Simulation summary

[DD-PBE0 on HSE06 geometries] zincite (zinc oxide), defect pair of a tin-for-zinc substitution and a zinc vacancy defect (SnZn–VZn), charge +1, spin 1/2, about C1 symmetry, nucleus: Zn with 4 O at 1.94 to 2.00 Å, 2.0 Å from the atom with the most spin (remark: the isotropic part lacks core polarization): ⁶⁷Zn isotropic hyperfine interaction A_iso = -20.1 MHz, axial component (A∥ − A_iso)/2 of the ⁶⁷Zn hyperfine tensor = -2.00 MHz
[PBEsol on HSE06 geometries] IGZO (InGaZnO4) [P2/m, #10], platinum-for-gallium substitution (PtGa), Ga and Zn ordered in rows, charge 0, spin 1/2, about Cs symmetry, nucleus: Zn with 4 O at 1.98 to 2.01 Å, 3.11 Å from the atom with the most spin, mean of 2 alike (remark: the isotropic part lacks core polarization): ⁶⁷Zn isotropic hyperfine interaction A_iso = -3.89 MHz, axial component (A∥ − A_iso)/2 of the ⁶⁷Zn hyperfine tensor = -1.22 MHz